Computed values

- Ni2AuSn (Fm-3m, No. 225), (110) face, 8.6 Å slab: DFT-PBEsol work function 4.86 eV